Computed values

compound; system; functional; remark; result
α-cristobalite SiO2(101) with 4.9 OCH3 per nm²; HfCl4 adsorbed, 1.63 nm² cell, gas at 10 Pa; transition-state theory on ωB97M-V//r²SCAN+rVV10; not checked against measurements; log10 of the equilibrium fractional coverage by the intact molecule, ignoring reactions (250 °C) -2.3
clean (0001) surface of ruthenium; "reaction Ru(tmm)(CO)3 → C7H5O3Ru* + H* (by C-H scission; Ru(tmm)(CO)3 = tricarbonyl(trimethylenemethane)ruthenium) at a full inhibitor layer of (dimethylamino)dimethyl(octyl)silane (bound by SiMe2(nOct)(NMe2) → SiC12H28N* + ½ H2; 1.9 per nm²), less one molecule per cell,, at a gas pressure of 10 Pa, in a 1.57 nm² simulation cell"; transition-state theory on r²SCAN+rVV10; "not checked against measurements; from a constrained structure, not a true saddle; the reference layer relaxed to a lower form; the top may be a constrained point on the way into the layer; with estimated vibrations"; "log10 of the prefactor of the reaction from the adsorbed state in s⁻¹ (250 °C) 12.1; log10 of the rate constant of the reaction from the adsorbed state in s⁻¹ (250 °C) 12.3"
amorphous HfO2 with 6.7 OH/nm²; "reaction O-[C4H12NSi]* + Hf(NO3)4 → O-Hf(NO3)3* + [C4H12NSi]NO3 at a full inhibitor layer of bis(dimethylamino)dimethylsilane (bound by SiMe2(NMe2)2 + H* → SiC4H12N* + C2H7N; 1.7 per nm²), 1.19 nm² surface unit cell"; rev-vdW-DF2//r²SCAN+rVV10; "not checked against measurements; one patch of a glass that a learned potential made"; "reaction energy (from the separated reactants to the adsorbed products) -0.06 eV; reaction energy (from the separated reactants to the separated products) 0.09 eV"
amorphous Si3N4 with 4.3 NH2 and 4.3 NH per nm²; reaction N-H* + HfCp(NMe2)3 → N-Hf(C5H5)(NMe2)2* + HNMe2 (HfCp(NMe2)3 = (cyclopentadienyl)tris(dimethylamido)hafnium), 1.16 nm² cell, gas at 10 Pa; transition-state theory on r²SCAN+rVV10; "this method missed its lab check on sticking probabilities; a lower, reacted state exists; its edge-sharing tetrahedra may be unusually reactive; one patch of a glass that a learned potential made; the slab has a lower form"; "Arrhenius activation energy of the reaction from the adsorbed state (250 °C) 0.52 eV; log10 of the prefactor of the reaction from the adsorbed state in s⁻¹ (250 °C) 11.1; log10 of the rate constant of the reaction from the adsorbed state in s⁻¹ (250 °C) 6.1; log10 of the reverse rate constant in s⁻¹ (250 °C) 10.0; log10 of the reaction probability per collision (250 °C) -3.7"